the reaction SiClI3* → SiClI2* + I* on Si-terminated Mo3Si(110)
functional: r²SCAN+rVV10//rev-vdW-DF2
remark: the same calculation in rev-vdW-DF2 missed its lab check; the barrier may be too low, as DFT didn't follow the whole path
forward barrier E_a,fwd, referenced to the adsorbed reactant: 0.19 eV
E_TS relative to the gas-phase reactant: -2.16 eV

amorphous Si₃N₄ with 4.3 NH₂ and 4.3 NH per 100 Å² of surface, reaction [C2H3O2]* + Ti(NMe2)4 → NMe2* + [C2H3O2]Ti(NMe2)3 (Ti(NMe2)4 = tetrakis(dimethylamido)titanium) at a full inhibitor layer of acetic acid (bound by AcOH + NH2* → C2H3O2* + NH3; 4.3 per nm²), lateral cell area: 1.16 nm²
functional: HSE06-D3(BJ)//r²SCAN+rVV10
remark: not checked against measurements; its edge-sharing tetrahedra may be unusually reactive; one patch of a glass that a learned potential made; the slab has a lower form
ΔE‡ relative to the separated reactants: 2.20 eV
ΔE‡ (from the adsorbed state): 3.04 eV
reaction energy from the separated reactants to the adsorbed products: 0.61 eV
reaction energy between isolated reactants and isolated products: -0.36 eV

F-covered Ir(111) at a coverage of 11.8 F atoms/nm², starting from the clean surface, reaction 1/2 F2(g) → F(surface), lateral cell area of 0.76 nm²
functional: r²SCAN+rVV10
remark: this method missed its lab check
avg. reaction energy, zero to current coverage: -2.62 eV
mean reaction energy between 7.9 nm⁻² and this coverage: -2.60 eV

InGaZnO₄ (amorphous, low density, 4.75 g/cm³), O atom (bonded to 2 In, 1 Ga and 1 Zn; 3.40 Å from the defect) at an O vacancy (charge 0; the missing O was bonded to 2 In and 1 Ga; nearest metals Ga at 1.9 Å, In at 1.9 Å, In at 2.4 Å, Zn at 3.3 Å and Zn at 3.4 Å)
functional: HSE06 on r²SCAN geometries
remark: such values missed their lab check; a learned potential made the glass; the structure isn't a minimum in HSE06
nuclear quadrupole coupling constant C_Q of ¹⁷O: 1.28 MHz

atomic I adsorbed on Si-terminated C54-TiSi2(111) precovered with 17.6 Ti per nm², 1.36 nm² cell
functional: r²SCAN+rVV10//rev-vdW-DF2
remark: the same calculation in rev-vdW-DF2 missed its lab check on clean surfaces; the program warned about an electronic state
adsorption energy E_ads (negative = bound): -4.18 eV
adsorption energy penalty vs. the clean surface (positive = weaker binding): -1.73 eV

polar orthorhombic (Pca21) ZrO₂, (101) film, equibiaxial strain +2%, single domain, long axis labelled 1, polarization axis labelled 3 with its sense taken from the fluorite parent
functional: LDA
remark: not checked against measurements
elastic modulus C11: 353 GPa
elastic modulus C22: 396 GPa
elastic modulus C33: 372 GPa
elastic modulus C23: 126 GPa
elastic modulus C13: 108 GPa
elastic modulus C12: 129 GPa

NH/CoSi₂(111) adsorption system, bare substrate with Si-Co-Si trilayer termination, adsorbed as the whole molecule, 0.91 per square nanometre
functional: r²SCAN+rVV10
remark: a bond of the surface opens
length of the shortest adsorbate-to-surface N-Si bond: 1.95 Å
largest N-H bond length change upon adsorption: -0.017 Å

isolated titanium adatom on an unsupported phosphorene monolayer
functional: HSE06
stable charge state, max.: 1 e
minimum stable defect charge q_min: 0.00 e

clean ruthenium (0001) surface, ordered monolayer of the thiol C11H22S (R-SH → RS* + ½ H2, R = undec-10-enyl), 1-molecule cell, 3.97 molecules/nm²
functional: BEEF-vdW on rev-vdW-DF2 geometries
remark: this kind of calculation missed its lab check; such changes were mostly too negative
WF shift vs. uncoated substrate: -1.85 eV

substitutional F at the O site in a-InGaZnO with In:Ga:Zn = 1:3:2, charge -1, as a fluoride ion, with two electrons trapped near it, with F bonded to Ga at 2.00 Å, Zn at 2.19 Å, Zn at 2.20 Å, Zn at 2.37 Å
functional: r²SCAN
remark: a learned potential made the glass
highest local vibrational mode frequency of the defect (harmonic, frozen host): 348 cm⁻¹
Bader charge of that F: -0.81 e

gas-phase dissociative ionization e⁻ + Fe(CO)4(SMe2) → Fe(CO)4⁺ + Me2S + 2 e⁻
functional: r²SCAN-D4//ωB97X-D3(BJ)
remark: not checked against measurements; the double hybrid and the other functionals disagree; a ground state's spin is unsure
thermochemical threshold at 0 K: 9.17 eV

zinc sulphide in F4̄3m, cubic, γ-line for a rigid shift of 1/2[11̄0] on the (111) plane, on the shuffle plane, hole density n_h = 2×10²⁰ /cm³ (free carriers)
functional: PBEsol on r²SCAN geometries
remark: not checked against measurements
unstable stacking fault energy γ_usf with in-plane relaxation also allowed: 816 mJ/m²

ferroelectric orthorhombic hafnia, Snᵢ migration, path: the lowest for long-range travel along one line, charge 0
functional: r²SCAN
remark: a rival form or path lies close; not checked against measurements
ΔV_m (> 0 if the migration barrier rises under compression): -1.9 Å³
rate of change of the diffusion barrier with equibiaxial tensile strain in the (001) plane: 30 meV/%
strain derivative of the migration barrier for uniaxial stress along [100] (tensile strain positive): -9 meV/%

Zn interstitial in a-CaMgSi₂O₆, ensemble mean over amorphous models, lowest-energy site in each
functional: r²SCAN
remark: not checked against measurements; a learned potential made the glass
(2+/0) level relative to the valence band maximum: 3.29 eV

tantalum carbide in Fm3̄m, cubic, random distribution of Si on the Ta sublattice, 12.0 defects per 100 lattice sites, i.e. 24% of the Ta sublattice
functional: LDA on PBEsol geometries
density of states at the Fermi level: 0.28 states/(eV atom)

Lu₃TlC in Pm3̄m, cubic
functional: r²SCAN
cell parameter a: 4.750 Å

bare Mo(110) surface, reaction Cl* + SiMe3* → SiMe3Cl (ligand's removal by a reducing agent's fragment; following SiMe3Cl → SiMe3* + Cl*; the grafted Si is bonded to three Mo of the surface), 1.12 nm² slab cell
functional: r²SCAN+rVV10
remark: not checked against measurements
reaction energy with products at infinite separation: 2.65 eV
energy change of reaction up to the adsorbed products: 1.87 eV
E_des of the gaseous product: 0.78 eV

HZO in Pc, monoclinic, hafnium-site cobalt, net spin moment: 4 μB for charge -1, 3 μB for charge -2
functional: DD-r²SCAN
remark: a real capture probably passes through an excited state; from an extrapolated curve; such barriers missed their lab check, and real ones can be far lower
classical activation energy for electron capture at charge -1, from the CC diagram: 1.82 eV

gas-phase ligand exchange CoCp2 + AlH3 → CoHCp + AlH2Cp
functional: collision-limit rate theory on PW6B95-D3(BJ)//ωB97X-D3(BJ)
remark: not checked against measurements; no saddle was found, and the real rate may be far lower; needs a change of spin, so may be far slower
log10 of an upper bound on the rate constant in cm³ molecule⁻¹ s⁻¹ (100 °C, quartet path, high-pressure limit): -16.8
log10 of an upper bound on the rate constant in cm³ molecule⁻¹ s⁻¹ (200 °C, quartet path, high-pressure limit): -14.5
log10 of an upper bound on the rate constant in cm³ molecule⁻¹ s⁻¹ (300 °C, quartet path, high-pressure limit): -13.0
log10 of an upper bound on the rate constant in cm³ molecule⁻¹ s⁻¹ (400 °C, quartet path, high-pressure limit): -11.9

clean TiN(100) slab, surface Ti atom (bonded to 5 N, and to O of the adsorbate; 0.1 Å below the adsorbate-free surface's top heavy atom) beside intact adsorbed BuOH, areal coverage of 0.86 per square nanometer
functional: r²SCAN ΔSCF on r²SCAN+rVV10 geometries
remark: its lab check passed, but had no case like this
XPS chemical shift of Ti 2p3/2 from the substrate component: 0.16 eV
Ti 2p3/2 BE shift from the substrate line (initial-state part only): 0.25 eV
final-state contribution to the Ti 2p3/2 core-level shift relative to the substrate peak: -0.09 eV

amorphous TiO₂ with 4.1×10¹⁴ OH/cm², reaction O-H* + HfCp2Cl2 → O-Hf(C5H5)2Cl* + HCl (HfCp2Cl2 = dichlorobis(cyclopentadienyl)hafnium), lateral cell area: 1.46 nm²
functional: optB88-vdW//r²SCAN+rVV10
remark: r2SCAN+rVV10 missed its lab check on barriers; a lower path may exist; one patch of a glass that a learned potential made; the saddle covers only part of the step
ΔE‡ (from the adsorbed state): 0.70 eV
ΔE‡ relative to the separated reactants: -0.79 eV

pristine Cu(111), reaction [C6H5S]* + HfCp(NMe2)3 → NMe2* + [C6H5S]Hf(C5H5)(NMe2)2 (HfCp(NMe2)3 = (cyclopentadienyl)tris(dimethylamido)hafnium) at a full inhibitor layer of benzenethiol (bound by PhSH → C6H5S* + ½ H2; 5.4 per nm²), less one molecule per cell,, at a gas pressure of 10 Pa, in a 1.48 nm² simulation cell
functional: transition-state theory on optB88-vdW//r²SCAN+rVV10
remark: not checked against measurements; a higher saddle may lie on the way; a surface atom is drawn up, over an unknown barrier; an inhibitor lifts off the surface, over an unknown barrier; from a constrained structure, not a true saddle; with estimated vibrations
k_B T² d ln k/dT for the reaction from the adsorbed state at 250 °C: 1.68 eV
log10 k_fwd (k_fwd in s⁻¹, adsorbed reactant) at 250 °C: -3.5
log10 of the reaction probability at 250 °C: -25.6

polar o-Hf₀.₅Zr₀.₅O₂ with 3.12% of the cations replaced by Be and 1.56% of the O sites left vacant as compensation, coherently strained (001) film, -2% biaxial, disorder represented by one Zr₁₆Hf₁₅BeO₆₃ quasirandom cell, single ferroelectric domain, 1-axis long, 3-axis parallel to the fluorite-referenced polarization
functional: PBEsol
remark: not checked against measurements; functionals disagree widely
d33,f along the film normal: -2.49 pm/V

La,Gd-codoped polar orthorhombic (Pca2_1) HfO₂ with La on 6.25% and Gd on 6.25% of the cation sites and compensating vacancies on 3.12% of the O sites, no applied stress, random alloy modelled by one Hf₂₈La₂Gd₂O₆₂ SQS, single-domain, axis convention: 1 the longest axis, 3 parallel to P on the fluorite-referenced branch
functional: r²SCAN+rVV10
remark: not checked against measurements
piezoelectric strain coefficient d33: -1.5 pm/V
piezoelectric strain coefficient d31: 1.5 pm/V
piezoelectric strain coefficient d32: -2.6 pm/V
piezoelectric strain coefficient d15: 1.3 pm/V
piezoelectric strain coefficient d24: 12.9 pm/V
piezoelectric strain coefficient d33,f of a laterally clamped film, along c: -2.01 pm/V

gaseous AuCl, name: gold monochloride
functional: ωB97M-V//ωB97X-D3(BJ)
remark: not checked against measurements; includes a large, rough spin-orbit shift
VIE: 10.28 eV
adiabatic ionization energy: 10.28 eV

low-cristobalite SiO₂ (101) facet terminated by single silanols at 4.9/nm², Mo atom (in C4H13MoN2; bonded to H and 2 N, and to O of the surface) of the adsorbed product of the step O-Mo(NMe2)3* → O-MoH(NMe2)2* + MeN=CH2 (earlier: Mo(NMe2)4 binds at O-H and loses NMe2 as HNMe2), areal coverage of 0.61 per square nanometer
functional: r²SCAN ΔSCF on r²SCAN+rVV10 geometries
remark: not checked against measurements; not fully relaxed in its magnetic state; the product may have lower forms; less sure for a transition metal in a compound
core-level Mo 3d5/2 binding-energy shift (relative to Mo bonded to 4 N in gaseous Mo(NMe2)4): 1.49 eV
initial-state part of the Mo 3d5/2 shift (relative to Mo bonded to 4 N in gaseous Mo(NMe2)4): 2.01 eV
final-state (screening) part of the Mo 3d5/2 shift (relative to Mo bonded to 4 N in gaseous Mo(NMe2)4): -0.52 eV

V_O near an interface of HfO₂/SiO₂/Si(110), in amorphous HfO₂, 2.9 Å from the first SiO₂/HfO₂ interface (interface 2), site coordinated by 4 Hf
functional: HSE06
remark: one site in one model; one charge is only metastable; the defect moves or rebonds away from this site; a nearby site is lower; a lower state of another sort isn't counted; a lower structure may be missing; this method missed its lab check; includes rebonding
total mass-weighted displacement, +2/+1: 29.7 amu^½ Å

scission of surface-bound COOH into surface-bound CO and OH on the Al/Rh termination of RhAl(110)
functional: optB88-vdW//rev-vdW-DF2
remark: the same calculation in rev-vdW-DF2 missed its lab check; the saddle is mainly another motion than the bond's breaking
forward barrier E_a,fwd, referenced to the adsorbed reactant: 0.55 eV

Cl–Sc pair (neutral atoms, isolated), lowest state identified, atoms colliding head-on, vs. initial relative kinetic energy
functional: scalar-relativistic Hartree-Fock
remark: not checked against measurements
internuclear separation at closest approach for E = 1000 eV: 0.4634 Å
internuclear separation at closest approach for E = 3000 eV: 0.3015 Å

gas-phase reaction RuI4 → RuI3 + I
functional: a collision-limit estimate on r²SCAN-D4//PBE0-D3(BJ)
remark: not checked against measurements
common logarithm of an upper bound on the high-pressure-limit rate constant in s⁻¹ at 200 °C: -1.1
common logarithm of an upper bound on the high-pressure-limit rate constant in s⁻¹ at 300 °C: 2.3
common logarithm of an upper bound on the high-pressure-limit rate constant in s⁻¹ at 400 °C: 4.7

gaseous InF(dmp), name: (3-dimethylaminopropyl)fluoroindium
functional: ωB97M-V//ωB97X-D3(BJ)
remark: not checked against measurements
adiabatic ionization energy: 5.97 eV

antipolar Pbca-ZrO₂ with 3.12% of the host cations replaced by barium and 1.56% of the oxygen sites left vacant to compensate, coherent with the (001) plane of the polar phase at -3% biaxial strain, in its own most stable orientation, one SQS supercell (Zr₃₁BaO₆₃)
functional: HSE06 on r²SCAN+rVV10 geometries
remark: not checked against measurements
energy difference from the polar Pca2_1 film, E − E_film(Pca2_1): -74.7 meV per formula unit